Calculated properties

compound & symmetry & case & method & remark & result \\
\hline
monoclinic MgZrGe$_2$O$_7$ & C2 & neutral oxygen interstitial (O$_{\mathrm{i}}$), 33-atom cell & r2SCAN0 & - & calculated widest band gap in the vicinity of the Fermi level 4.241 eV; calculated gap between the highest occupied and lowest unoccupied levels 4.241 eV; total spin magnetic moment of the cell 2 μB; maximum atom-resolved spin moment 1.493 μB \\
rhombohedral InCrO$_3$ & R-3 & - & PBEsol & - & lowest ω$_{opt}$(Γ) (< 0 if imaginary) 136.6 1/cm \\
tetragonal Ta$_2$NbSi$_2$ & P4/mbm & substitutional manganese on the niobium site (Mn$_{\mathrm{Nb}}$), 1 in 6 & r2SCAN & - & substitutional energy 0.46 eV \\
hexagonal LiCaSn(11-20) surface & P-6m2 & 9.7 Å film & WC & - & ionization energy 3.02 eV \\
scheelite-type UGeO$_4$ & - & - & r2SCAN & - & maximum atom-resolved spin moment 1.983 μB \\
monoclinic FrNbOBr$_4$ & C2 & neutral francium monovacancy (V$_{\mathrm{Fr}}$), 35-atom cell & vdW-DF-cx & - & total spin magnetic moment of the cell 0.999 μB; maximum atom-resolved spin moment 0.355 μB \\
MgY2HfO6 & P21/c & N substituting for O (site 3 of 3), 1 in 24 & r2SCAN & - & substitutional energy 5.63 eV \\
full-Heusler Co$_2$FeSi & - & substitutional germanium on the silicon site (Ge$_{\mathrm{Si}}$), 1 in 8 & HSE06 & doubtful: it includes the strain energy of another functional's geometry & substitutional energy 0.77 eV \\
monoclinic InAl$_3$P$_2$As$_2$ & Cm & substitutional oxygen on the phosphorus site (O$_{\mathrm{P}}$) (next to 3 Al and 1 In), 1 in 8 & r2SCAN+D3(BJ) & - & substitutional energy -1.58 eV \\
Ga3AlP4 & P-1 & neutral P interstitial, 32-atom cell & PBEsol & - & calculated gap between the highest occupied and lowest unoccupied levels 0.000 eV \\
orthorhombic LiCe$_2$O$_3$H & Immm & - & HSE06 & doubtful & calculated VBM–CBM gap 0.96 eV \\
tetragonal Pd$_6$CuAs & I4/mmm & - & PBEsol & - & compression modulus 190 GPa \\
monoclinic Ag$_2$InGaGeO$_6$ & C2 & - & WC & - & formation energy from the elements -1.25 eV/atom \\
orthorhombic Ru$_3$NiAl$_6$(010) surface & Amm2 & 6.5 Å film & PBEsol & - & calculated VBM–CBM gap 0.00 eV \\
orthorhombic Y$_3$AsSb$_2$ & Fmmm & - & CHGNet 0.3.0 (machine-learned potential) & - & Voigt–Reuss–Hill shear modulus 9.80 GPa; Hill-averaged Young's modulus 27.69 GPa; elastic constant C$_{11}$ 66.82 GPa; elastic constant C$_{12}$ 56.93 GPa; elastic constant C$_{13}$ 35.56 GPa; elastic constant C$_{33}$ 85.65 GPa \\
Pd2Sn & P-62m & (10-10) surface, 6.4 Å film & r2SCAN+SOC & - & work function 4.58 eV \\
Nb3CrAl2C2 & P3m1 & - & PBEsol & without LO-TO splitting & maximum zone-center phonon frequency (no LO-TO splitting) 667 1/cm \\
Hf$_3$Zr$_2$S$_4$Se$_6$ & - & substitutional antimony on the hafnium site (Sb$_{\mathrm{Hf}}$) (next to 6 Se) in a sheet, 1 in 6 & PET-OMat-S (machine-learned potential) & - & substitutional energy 3.79 eV \\
BaAg2Al & - & (11-20) film, about 11 Å thick (on the ordered crystal's own axes), with Li for the outermost Ag & HSE06 & - & DOS within ~0.2 eV of E$_F$ 0.634 states/eV per atom \\
hexagonal Hf$_3$Pd$_3$Zn$_2$ & P6$_3$/mcm & substitutional nickel on the zinc site (Ni$_{\mathrm{Zn}}$), 1 in 8 & HSE06 & doubtful: the average over energy may be far from the value at the Fermi level itself, and can even change the other way & DOS within ~0.4 eV of E$_F$ 0.536 states/eV per atom \\
Ta2NbMo3 & P4/mmm & (110) surface, 4.5 Å film & PBEsol & - & work function 4.57 eV \\
Y$_3$AlSe$_2$ & - & (001) film, about 13 Å thick (on the ordered crystal's own axes), with Lu for the outermost Y & HSE12s & - & calculated VBM–CBM gap 0.00 eV \\
tetragonal Ti$_5$Pd$_3$(110) surface & P4/mmm & 4.1 Å film & vdW-DF2 & - & DOS within ~0.2 eV of E$_F$ 1.650 states/eV per atom \\
Fe$_2$Al & - & (0001) film, about 10 Å thick ({111} on the underlying cubic axes) & optB86b-vdW & - & calculated VBM–CBM gap 0.00 eV \\
trigonal Hf$_3$Zr$_2$S$_9$Se & P3m1 & substitutional phosphorus on the sulfur site (P$_{\mathrm{S}}$) (site 7 of 9), 1 in 27 & r2SCAN+D3(BJ) & - & cell parameter a 3.663 Å; lattice parameter c 29.32 Å; average of the 3 shortest interatomic distances from the doping site 2.573 Å; relative change in volume per atom -0.273 % \\
orthorhombic Ni$_5$Sn(100) surface & Cmmm & 3.7 Å film & PBEsol & - & calculated VBM–CBM gap 0.00 eV \\
Rb2MgHF3 & Immm & (100) surface, 8.1 Å film & MS0 & doubtful: it includes the strain energy of another functional's geometry & E$_{surf}$ 0.36 J m-2 \\
hexagonal Sr$_2$LaAg$_6$ & P6/mmm & - & SevenNet-0 (machine-learned potential) & - & elastic constant C$_{44}$ 17.27 GPa; Voigt-Reuss-Hill Poisson ratio ν$_{VRH}$ 0.334; longitudinal sound velocity v$_l$ (polycrystalline) 3.293 km/s; shear sound speed (polycrystalline) 1.645 km/s; θ$_D$^el 184.4 K \\
rhombohedral V$_4$Mo$_3$(0001) surface & R-3m & 12.4 Å film & rMS-RPBEl & - & work function 3.72 eV \\
tetragonal Sc$_4$CdGa$_{11}$ & P4/mmm & middle pair & HSE06 & doubtful: it includes the strain energy of another functional's geometry & pair interaction energy (negative = attractive) 0.010 eV \\
monoclinic In$_3$GaAl$_4$As$_8$ & Pm & substitutional boron on the aluminum site (B$_{\mathrm{Al}}$) (site 2 of 4), 25% B & TASK & - & calculated widest band gap in the vicinity of the Fermi level 1.103 eV; calculated gap between the highest occupied and lowest unoccupied levels 1.103 eV \\
Rb2Al3 & I4/mmm & - & MACE-MPA-0 (machine-learned potential) & - & formation energy from the elements 0.09 eV/atom \\